DFT results

Compound; Symmetry; Functional; Remark; Largest atomic moment [μB]; Magnetisation [T]
rhombohedral Al₂NiGeO₆; R3, No. 146; HSE06; the magnetic order is undecided; 1.70; 0.26